DFT results

Measurements on Mg0.5Zn0.5O (alloy) find a band gap of 4.5 eV (film). Calculations on MgZnO2 (P-4m2) (-1.2% biaxial strain in the (100) plane) with GW (G₀W₀@PBE) yield a calculated band gap of 3.61 eV.
With PBEsol, we obtain for tetragonal TlAl$_2$CAs (P4mm) ((001) in-plane biaxial strain of +3%) (remark: doubtful: the gap is so narrow that the bands may be crossed or inverted) a calculated band gap of 0.10 eV.
Calculations on rhombohedral Ni$_2$H (R$\bar{3}$m) (uniaxial strain ∥ [0001]: +1%, transverse dimensions constant) with PBE yield a calculated band gap of 0.00 eV.
With HSE06@PBE, we obtain for trigonal Ga$_2$AlPAs$_2$ (P3m1) a calculated band gap of 1.88 eV.
Calculations on potassium nitrate phase IV ((001) in-plane biaxial strain of +1%) with HSE06@PBE yield a calculated band gap of 5.01 eV.
Calculations on trigonal YScAlN$_3$ (P3m1) ((0001) in-plane biaxial strain of +0.5%) with r²SCAN0 yield a calculated band gap of 2.34 eV.
Calculations on tetragonal SrZnSi$_3$ (I4mm) (at the lattice parameters of SrAuSi$_3$) with LDA+SOC yield a calculated band gap of 0.00 eV.
With r²SCAN0, we obtain for cubic Cd$_2$YNbO$_6$ (Fm$\bar{3}$m) a calculated band gap of 1.62 eV.